* MgO (Fm-3m), Na on Mg's site next to Na on Mg's site, charge -1, spin 1/2, about C2v symmetry, nucleus: Mg with 6 O at 2.03 to 2.12 Å, 2.05 Å from the atom with the most spin, mean of 2 alike: DD-PBE0 on HSE06 geometries (remark: HSE06, which gave the structure, may spread the hole too far; the isotropic part lacks core polarization) isotropic part of the ²⁵Mg hyperfine tensor 5.08 MHz, b(²⁵Mg) = (A∥ − a)/2 -0.59 MHz